Calculated properties

Q: What does r²SCAN-D4//PBE0-D3(BJ) give for gaseous Fe(mmp)3 (mmp: 1-methoxy-2-methyl-2-propoxo)?
A: The energy of the quartet relative to the sextet is 41.0 kJ/mol.

Task: estimate the PBE0-D3(BJ) result for gaseous Mn(dmamp)2 (dmamp: 1-dimethylamino-2-methyl-2-propoxo).
Answer: energy of the quartet relative to the sextet 67.8 kJ/mol

Task: estimate the ωB97M(2)//PBE0-D3(BJ) result for gaseous Mn(dmae)2 (dmae: 2-dimethylaminoethoxo).
Answer: energy of the quartet relative to the sextet 40.6 kJ/mol